Computed values

Sn3Cu2Ag in R-3c, rhombohedral
functional: r²SCAN-L
remark: doubtful: it includes the strain energy of another functional's geometry
excess enthalpy over a mechanical mixture of P63/mmc SnCu and P63/mmc SnAg: 26.91 meV/atom